Simulation summary

formula  case  method  remark  minimum bond distance r_min(Hf–O) [Å]  longest Hf-O bond distance [Å]  minimum Hf–F bond distance to the adsorbed species [Å]  maximum bond length r_max(Hf–F_ads) [Å]
hydroxylated m-HfO₂(1̄11) slab with 2.3 singly coordinated and 2.3 bridge-bonded OH groups per nm² of surface  surface Hf atom (bonded to 6 O, and to 2 F of the adsorbate; 2.0 Å below the adsorbate-free surface's top heavy atom) beside the adsorbed product of the step O-MoF5* + H2O → O-MoF4(OH)* + HF (earlier: MoF6 binds at O-H and loses F as HF), coverage 0.76 × 10¹⁴ cm⁻²  r2SCAN+rVV10  the product may have lower forms  2.01  2.28  2.14  2.40